Formula	Space group	Case	Theory	Remark	Electron affinity [eV]
Sn₃Se₃S	-	neutral V_Sn center (next to 1 S and 3 Se) in a sheet, 28-atom cell	HSE	doubtful	4.42
rhombohedral Sn₃S₄Se₂	#146	sheet, 1 layer	r²SCAN+D3(BJ)	doubtful	5.05
(112̄0)-oriented hexagonal FrPbCO₃F surface	#187	10.8 Å film	HSE	-	1.47
Cd2ZnSe3	Cmc21	(110) surface, 12.3 Å film	r²SCAN	-	4.17
(100)-oriented orthorhombic Al₃B₂As₅ surface	#44	7.4 Å film	PBEsol+D3	-	4.62
ZrP₂O₆F₂	-	H_F center in a sheet, 1 in 6	GGA-PBEsol	doubtful	3.19
(112̄0)-oriented rhombohedral RbCrSe₂ surface	#166	7.6 Å film	mBEEF	-	3.23
monoclinic Hf₅SSe₉	#8	sheet, 2 layers	rev-vdW-DF2	-	5.23
(100)-oriented orthorhombic IrF₄ surface	#43	7.0 Å film	HSE	-	7.18
ScAlO₃	-	(010) film, about 8 Å thick (on the ordered crystal's own axes), with In for the outermost Sc	r²SCAN	-	3.86
(112̄0)-oriented trigonal BaNbRhO₆ surface	#149	7.9 Å film	GGA-PBEsol	-	5.67
In2SeS	Pmn21	sheet, 3 layers	rVV10	-	5.17